Computed values

[r2SCAN+rVV10] 2×2 adatom structure of clean Ge(111), reaction Ga(CH3)3(g) → Ga(CH3)2* + CH3* (dissociative adsorption; Ga(CH3)2 goes to the Ge rest atom and CH3 to the Ge adatom) at an adatom and the nearest rest atom (bare Ge and bare Ge), cell cross-section 1.66 nm² parallel to the surface: TS distance between the Ga and Ge atoms that become bonded = 2.56 Å, TS distance between the C and Ge atoms that become bonded = 2.42 Å, transition-state interatomic distance of the Ga–C bond broken in the reaction = 2.21 Å, minimum possible magnitude of the imaginary frequency at the saddle point = 350 1/cm